Computed values

w-AlN:B with B at 8.33% of cation sites, (0001)-oriented film at -2% biaxial strain, single Al44B4N48 special quasirandom structure by PBEsol (remark: not checked against measurements) => static dielectric tensor component ε_11 = ε_22 at constant strain (3 ∥ c) 8.23, ε_33^S (static) 9.87
Mg/Hf co-substituted wurtzite AlN with cation-site fractions of 16.7% Mg and 16.7% Hf, (0001)-oriented film at +3% biaxial strain, single Al32Mg8Hf8N48 special quasirandom structure by PBEsol (remark: not checked against measurements) => static dielectric tensor component ε_11 = ε_22 at constant strain (3 ∥ c) 9.94, ε_33^S (static) 16.02
w-AlN:La with La at 16.7% of cation sites, 0 GPa, Al40La8N48 quasirandom supercell, single configuration by HSE06 => static dielectric tensor component ε_11 = ε_22 at constant strain (3 ∥ c) 10.90, ε_33^S (static) 12.90
Si,C-codoped wurtzite AlN with 2.08% of the cation sites occupied by Si and 2.08% of the anion sites by C, 0 GPa, Al47SiCN47 quasirandom supercell, single configuration by PBEsol => static dielectric tensor component ε_11 = ε_22 at constant strain (3 ∥ c) 8.34, ε_33^S (static) 9.93
w-ZnO:Be with Be at 8.33% of cation sites, (0001)-oriented film at 0% biaxial strain, single Zn44Be4O48 special quasirandom structure by LDA (remark: not checked against measurements) => static dielectric tensor component ε_11 = ε_22 at constant strain (3 ∥ c) 9.05, ε_33^S (static) 9.81
w-GaN:Gd with Gd at 8.33% of cation sites, (0001)-oriented film at -2% biaxial strain, single Ga44Gd4N48 special quasirandom structure by PBEsol (remark: not checked against measurements) => static dielectric tensor component ε_11 = ε_22 at constant strain (3 ∥ c) 10.34, ε_33^S (static) 11.83
As-doped wurtzite Al0.67Sc0.33N (4.17% anion substitution), 0 GPa, Al32Sc16N46As2 quasirandom supercell, single configuration by PBEsol => static dielectric tensor component ε_11 = ε_22 at constant strain (3 ∥ c) 10.67, ε_33^S (static) 13.77
Zr-doped wurtzite AlN with Zr on 6.25% of cation sites and charge-compensating vacancies on 2.08% of cation sites, (0001)-oriented film at +2% biaxial strain, single Al44Zr3N48 special quasirandom structure by LDA (remark: not checked against measurements) => static dielectric tensor component ε_11 = ε_22 at constant strain (3 ∥ c) 9.01, ε_33^S (static) 12.87
wurtzite GaN with Sc on 25% of the cation sites, (0001) film at +1% biaxial strain, one quasi-random Ga36Sc12N48 cell by r2SCAN+rVV10 (remark: not checked against measurements) => static dielectric tensor component ε_11 = ε_22 at constant strain (3 ∥ c) 10.63, ε_33^S (static) 13.06
Si,C-codoped wurtzite Al0.67Sc0.33N with 8.33% of the cation sites occupied by Si and 8.33% of the anion sites by C, 0 GPa, Al28Sc16Si4C4N44 quasirandom supercell, single configuration by PBEsol => static dielectric tensor component ε_11 = ε_22 at constant strain (3 ∥ c) 10.56, ε_33^S (static) 15.78
As-doped wurtzite Al0.75Sc0.25N (4.17% anion substitution), 0 GPa, Al36Sc12N46As2 quasirandom supercell, single configuration by r2SCAN+rVV10 => static dielectric tensor component ε_11 = ε_22 at constant strain (3 ∥ c) 9.76, ε_33^S (static) 12.64
w-GaN:La with La at 33.3% of cation sites, 0 GPa, Ga32La16N48 quasirandom supercell, single configuration by r2SCAN (remark: not checked against measurements) => static dielectric tensor component ε_11 = ε_22 at constant strain (3 ∥ c) 17.29, ε_33^S (static) 20.06
Al-doped wurtzite ZnO with Al on 8.33% of cation sites and charge-compensating vacancies on 4.17% of cation sites, 0 GPa, Zn42Al4O48 quasirandom supercell, single configuration by HSE06 (remark: not checked against measurements) => static dielectric tensor component ε_11 = ε_22 at constant strain (3 ∥ c) 7.99, ε_33^S (static) 9.17
Zn,O-codoped wurtzite AlN with 4.17% of the cation sites occupied by Zn and 4.17% of the anion sites by O, 0 GPa, Al46Zn2N46O2 quasirandom supercell, single configuration by PBEsol => static dielectric tensor component ε_11 = ε_22 at constant strain (3 ∥ c) 8.35, ε_33^S (static) 9.85
wurtzite GaN with Lu on 41.7% of the cation sites, stress-free, one quasi-random Ga28Lu20N48 cell by HSE06 (remark: not checked against measurements) => static dielectric tensor component ε_11 = ε_22 at constant strain (3 ∥ c) 10.37, ε_33^S (static) 12.87
wurtzite Al0.75Sc0.25N with Hf on 6.25% of the cation sites and compensating vacancies on 2.08% of the cation sites, (0001) film at -2% biaxial strain, one quasi-random Al32Sc12Hf3N48 cell by r2SCAN (remark: not checked against measurements) => static dielectric tensor component ε_11 = ε_22 at constant strain (3 ∥ c) 9.30, ε_33^S (static) 13.65
Mg/Si co-substituted wurtzite AlN with cation-site fractions of 16.7% Mg and 16.7% Si, (0001)-oriented film at 0% biaxial strain, single Al32Mg8Si8N48 special quasirandom structure by PBEsol (remark: not checked against measurements) => static dielectric tensor component ε_11 = ε_22 at constant strain (3 ∥ c) 8.63, ε_33^S (static) 10.06
Ca/Hf co-substituted wurtzite AlN with cation-site fractions of 16.7% Ca and 16.7% Hf, (0001)-oriented film at -1% biaxial strain, single Al32Ca8Hf8N48 special quasirandom structure by LDA (remark: not checked against measurements) => static dielectric tensor component ε_11 = ε_22 at constant strain (3 ∥ c) 10.02, ε_33^S (static) 12.43
w-AlN:Gd with Gd at 16.7% of cation sites, (0001)-oriented film at -1% biaxial strain, single Al40Gd8N48 special quasirandom structure by PBEsol (remark: not checked against measurements) => static dielectric tensor component ε_11 = ε_22 at constant strain (3 ∥ c) 9.84, ε_33^S (static) 11.86
w-GaN:Y with Y at 16.7% of cation sites, (0001)-oriented film at 0% biaxial strain, single Ga40Y8N48 special quasirandom structure by r2SCAN (remark: not checked against measurements) => static dielectric tensor component ε_11 = ε_22 at constant strain (3 ∥ c) 10.71, ε_33^S (static) 12.65
wurtzite GaN with In on 16.7% of the cation sites, (0001) film at +1% biaxial strain, one quasi-random Ga40In8N48 cell by r2SCAN+rVV10 (remark: not checked against measurements) => static dielectric tensor component ε_11 = ε_22 at constant strain (3 ∥ c) 10.42, ε_33^S (static) 11.36
w-GaN:Gd with Gd at 16.7% of cation sites, (0001)-oriented film at -2% biaxial strain, single Ga40Gd8N48 special quasirandom structure by LDA (remark: not checked against measurements) => static dielectric tensor component ε_11 = ε_22 at constant strain (3 ∥ c) 10.78, ε_33^S (static) 12.31
wurtzite AlN with Mg on 16.7% of the cation sites and Ta on 8.33% of the cation sites, (0001) film at +2% biaxial strain, one quasi-random Al36Mg8Ta4N48 cell by r2SCAN+rVV10 (remark: not checked against measurements) => static dielectric tensor component ε_11 = ε_22 at constant strain (3 ∥ c) 8.83, ε_33^S (static) 11.10
w-Al0.75Sc0.25N:La with La at 16.7% of cation sites, (0001)-oriented film at -3% biaxial strain, single Al28Sc12La8N48 special quasirandom structure by PBEsol (remark: not checked against measurements) => static dielectric tensor component ε_11 = ε_22 at constant strain (3 ∥ c) 13.93, ε_33^S (static) 16.08